At the GGA-PBEsol level, Ru_i diffusion in hafnium oxide (Pca21) (path: the lowest for long-range travel along one line, charge +1) (remark: a rival form or path lies close; the supercell may bias an open shell's anisotropy; not checked against measurements) shows a strain derivative of the migration barrier for biaxial strain in the (001) plane (tensile positive) of -56 meV/% and a strain coefficient of the migration energy under uniaxial tension along [100] of -26 meV/%.